DFT results

Ge2Si3C3 (Amm2), neutral C vacancy (site 2 of 2), 32-atom cell, from the pure elements; PET-OMat-S (machine-learned potential); defect formation energy: 1.4 eV
RbSnBi (P63mc), neutral Rb vacancy, 24-atom cell, from the pure elements; HSE06 (remark: doubtful: it includes the strain energy of another functional's geometry); defect formation energy: 1.6 eV